With DFT-HSE06, we obtain for substitutional fluorine on the oxygen site in sodium mercury oxide Na2HgO2 in I4/mmm a transition level above valence band (+1/0) of 1.62 eV, a transition level below conduction band (+1/0) of 1.33 eV, a transition level above valence band (0/-1) of 2.42 eV and a transition level below conduction band (0/-1) of 0.53 eV.